First-principles data

| crystal | space group | case | method | remark | result |
|---|---|---|---|---|---|
| Nb1 W1 | Cmme, #67 | - | r²SCAN | - | electronic DOS in a window of about ±0.2 eV centered on the Fermi energy 0.605 states/eV per atom |
| C1 Hf2 Si1 | R$\bar{3}$m, #166 | - | PBEsol | doubtful: the k-mesh, or the interpolation on it, may be too coarse | electronic DOS in a window of about ±0.2 eV centered on the Fermi energy 0.358 states/eV per atom; average electron speed at the Fermi level 5.809 10⁵ m/s |
| Ge7 Sn1 | R3, #146 | biaxial ε$_{∥}$ = +3.6%, (0001) plane | PBE | - | electronic DOS in a window of about ±0.2 eV centered on the Fermi energy 0.341 states/eV per atom; strain energy per atom 15.46 meV atom⁻¹; average in-plane stress (σ$_{xx}$ + σ$_{yy}$)/2 (tensile > 0) 2.749 GPa |
| F3 Li1 Ta1 | P6$_{3}$/mmc, #194 | under uniaxial strain of -0.8% in the [1$\bar{1}$00] direction | PBE | - | electronic DOS in a window of about ±0.2 eV centered on the Fermi energy 0.915 states/eV per atom; strain energy per atom 0.005 meV atom⁻¹; σ$_{uniaxial}$ (tensile > 0) -0.050 GPa |
| Al2 Co1 Ni1 | Pmn2$_{1}$, #31 | - | r2SCAN+rVV10 | - | electronic DOS in a window of about ±0.2 eV centered on the Fermi energy 0.626 states/eV per atom |
| Mo1 Ru4 | P$\bar{6}$m2, #187 | ε$_{biax}$ = +2% in the (0001) plane, all other strains zero | WC | - | electronic DOS in a window of about ±0.2 eV centered on the Fermi energy 0.980 states/eV per atom |
| Co2 Ni1 Pt1 | P3m1, #156 | under uniaxial strain of -2.4% in the [1$\bar{1}$00] direction | PBEsol | - | electronic DOS in a window of about ±0.2 eV centered on the Fermi energy 0.875 states/eV per atom; average electron speed at the Fermi level 3.582 10⁵ m/s; spin polarization around the Fermi energy -59.69 %; largest atomic spin magnetic moment 1.740 μB; strain energy per atom 7.384 meV atom⁻¹; σ$_{uniaxial}$ (tensile > 0) -8.302 GPa |
| O6 Pb1 Sc2 Zn1 | P$\bar{6}$m2, #187 | - | r²SCAN | doubtful | electronic DOS in a window of about ±0.2 eV centered on the Fermi energy 0.088 states/eV per atom |
| Al1 La2 O6 Ru1 | P4/mmm, #123 | under 5 GPa | PBEsol | - | electronic DOS in a window of about ±0.2 eV centered on the Fermi energy 0.347 states/eV per atom |
| C3 Nb2 Si1 Ta2 | R3m, #160 | under uniaxial strain of +0.75% in the [0001] direction | r²SCAN | - | electronic DOS in a window of about ±0.2 eV centered on the Fermi energy 0.493 states/eV per atom |
| Ca2 Cr1 O6 Ti1 | P4/mmm, #123 | - | PBE | - | electronic DOS in a window of about ±0.2 eV centered on the Fermi energy 0.304 states/eV per atom; spin polarization around the Fermi energy 99.97 %; largest atomic spin magnetic moment 1.566 μB |
| Co1 Mn2 O6 Sn1 | R3, #146 | - | BLYP | - | electronic DOS in a window of about ±0.2 eV centered on the Fermi energy 0.400 states/eV per atom; spin polarization around the Fermi energy 99.95 %; largest atomic spin magnetic moment 4.074 μB |
| Ag3 Mn1 | Pmm2, #25 | - | PBE | - | electronic DOS in a window of about ±0.2 eV centered on the Fermi energy 0.512 states/eV per atom; spin polarization around the Fermi energy -40.08 %; largest atomic spin magnetic moment 3.882 μB |
| Al2AsN | Cm | - | PBEsol | - | electronic DOS in a window of about ±0.2 eV centered on the Fermi energy 0.033 states/eV per atom |
| Ge3 Pt4 Si1 | Pm, #6 | ε$_{biax}$ = +1% in the (100) plane, all other strains zero | PBE | - | electronic DOS in a window of about ±0.2 eV centered on the Fermi energy 0.253 states/eV per atom |
| Cl2 Cu1 F2 In1 | P4mm, #99 | in the LuCuF$_{2}$Cl$_{2}$ lattice | PBE | - | electronic DOS in a window of about ±0.2 eV centered on the Fermi energy 0.239 states/eV per atom |